First-principles data

Compound	Space group	System	Theory	Average DOS within approximately ±0.2 eV of the Fermi level [states/eV per atom]
orthorhombic La2GaTe (001) surface	Cmcm	17.4 Å thick film	mBEEF	0.732